DFT (r2SCAN) predicts that tetragonal Na2RuF6 (P4_2/mnm) has a formation energy from the elements of -2.53 eV/atom.
hybrid DFT (HSE06) predicts that tetragonal Y2MoO6 (P4_2/mnm) has a computed lowest direct bandgap of 3.27 eV and a computed band gap including spin-orbit coupling of 3.26 eV.
r2SCAN+rVV10 predicts that CaMg2SbAs (P3m1) has an in-plane (ab) electron effective mass of 0.27 m0 and an electron effective mass along c of 2.1 m0.
DFT (r2SCAN) gives monoclinic La4Ag2Au3 (C2/m) an average net Bader charge per La atom of 1.39 e, an average net Bader charge per Ag atom of -0.77 e and an average net Bader charge per Au atom of -1.34 e.
DFT (r2SCAN) gives orthorhombic Sc3ZrNi2 (Pmc2_1) an average Bader volume of Sc of 12.6 Å3, an average Bader volume of Zr of 18.4 Å3 and an average Bader volume of Ni of 27.8 Å3.
r2SCAN+rVV10 gives vacancy-ordered double perovskite cesium tellurium bromide (Fm-3m) a C11 of 23.4 GPa, a C12 of 11.4 GPa and a C44 of 11.0 GPa.
r2SCAN + SOC gives orthorhombic Sr2SnS4 (Ama2) a r²SCAN energy gap with spin-orbit interaction of 3.05 eV.
DFT (r2SCAN) gives Y2NiPt (Pmc21) an unscreened Drude plasma energy of 3.60 eV, a minimum unscreened plasma energy over polarizations of 2.76 eV, a lowest plasmon frequency of 12.37 eV, a −ε1/ε2 at 633 nm of 0.09, a solar-weighted absorptance of an optically thick sample of 42 % and a visible light transmittance of a 10 nm film of 26 %.